| compound | symmetry | case | theory | remark | result |
|---|---|---|---|---|---|
| Pt₅W | Cmmm, orthorhombic | (100) facet, 7.8 Å film | r²SCAN | - | mean distance to the nearest neighbour 2.628 Å; distance between the film's outermost nuclei 6.084 Å; shortest distance between two atoms 2.584 Å |
| Sc3BiTe2 | I4/mmm | - | r2SCAN-L | doubtful: it includes the strain energy of another functional's geometry | formation energy -1.05 eV per atom |
| SnPb₃SSe₃ | Cm, monoclinic | (010) facet, 6.4 Å film | r²SCAN | - | electron affinity 3.84 eV |
| LuPo | Fm-3m | (110) surface, 10.9 Å film | r2SCAN+SOC | doubtful: it includes the strain energy of another functional's geometry | surface energy 0.52 J/m² |
| MoW₇ | R3̄m, rhombohedral | - | LAK | - | density of states within about 0.4 eV of the Fermi level 0.439 states/eV per atom |
| InAgSe₂ | Pna2₁, orthorhombic | (100) facet, 11.0 Å film | r²SCAN | - | electron affinity 4.69 eV |
| Sc₄As₂SeS | P2/m, monoclinic | Br atom occupying a S lattice site (Br_{S}), 1 in 4 | HISS | - | density of states within about 0.4 eV of the Fermi level 0.332 states/eV per atom |
| Mg3Cu2Zn2P4 | P-3m1 | neutral Cu-on-Zn antisite, 33-atom cell | GGA-PBEsol | - | density of states within about 0.4 eV of the Fermi level 0.113 states/eV per atom |
| AgCd2AlS4 | I-42m | (100) surface, 14.3 Å film | GGA-PBEsol | - | ionization energy 6.33 eV |
| PtRu₅ | P6̄2m, hexagonal | Ir atom occupying a Ru lattice site (Ir_{Ru}) (next to 3 Pt and 9 Ru), 1 in 30 | r²SCAN | - | density of states within about 0.4 eV of the Fermi level 0.924 states/eV per atom |
| Lu3TaO7 | C2221 | Pb substituting for Lu (7-fold site), 1 in 12 | r²SCAN | - | net spin moment of the cell 1 μB; largest spin moment on one atom 0.217 μB |
| MoNa₃Cl₆ | P3̄1c, trigonal | neutral Cl-site vacancy (V_{Cl}), 40-atom cell, from the pure elements | MACE-MPA-0 (machine-learned potential) | - | formation energy 3.06 eV |
| Al2AsP | P4/mmm | - | DFT-LDA | doubtful | density of states within about 0.4 eV of the Fermi level 0.367 states/eV per atom |
| Fe₂WV | P4/mmm, tetragonal | (110) facet, 7.8 Å film | HSE | - | computed band gap 0.00 eV |
| monoclinic Ba$_{2}$ZnO$_{3}$ | C2/c, no. 15 | B replacing Zn, sublattice concentration 1/4 | BEEF-vdW | doubtful: it includes the strain energy of another functional's geometry | substitution energy 0.10 eV |
| BaZnGa | P63/mmc | Cs substituting for Ba, 1 in 8 | DFT-LDA | doubtful: it includes the strain energy of another functional's geometry | substitution energy 1.56 eV |